We ran HSE06 on tetragonal BiCdO2Cl [P4mm] and found that its computed band gap is 3.0 eV. We ran r²SCAN on hexagonal Sr14Cu13As14 [P-6] (treated as non-magnetic) and found that its density is 5.51 g/cm³, its cohesive energy is 3.79 eV/atom and its states at Fermi level is 0.11 per eV per atom. When orthorhombic La2PbBi [Cmcm] is calculated with r²SCAN+rVV10, the formation energy is -1.0 eV/atom. We ran r²SCAN on monoclinic Ag4FeIr3(SO4)8 [C2/m] (remark: the magnetic order is undecided) and found that its net magnetic moment is 0.1 μB/atom.